Simulation summary

According to r2SCAN, interstitial He in Ta (P42/mnm) (another low site, He next to 4 Ta, 1.83 Å from the nearest ideal Ta site) has a d<sub>min</sub>(He-Ta) of 1.99 Å.